the reaction MoCp2Cl2* + BH2* → MoCp2Cl* + BH2Cl* on Mo(110) by r2SCAN+rVV10//rev-vdW-DF2 (remark: the same calculation in rev-vdW-DF2 missed its lab check; the barrier may be far too high, as the path may not begin at the reactant's lowest pose) => activation barrier from the separately adsorbed reactants 1.82 eV
hydrogenation of the surface acac ligand to Hacac* by HCOOH*, leaving HCOO*, on Ru(0001), Hacac: acetylacetone (enol), acac: acetylacetonate by optB88-vdW//rev-vdW-DF2 (remark: the same calculation in rev-vdW-DF2 missed its lab check) => activation barrier from the separately adsorbed reactants 0.10 eV
reaction Rh(CH2CHCHCH2)(Cp)* + O* → Rh(CH2CHCHCH)(Cp)* + OH* on Rh(111) by r2SCAN+rVV10//rev-vdW-DF2 (remark: the same calculation in rev-vdW-DF2 missed its lab check; the slab's lower magnetic state isn't used) => activation barrier from the separately adsorbed reactants 1.62 eV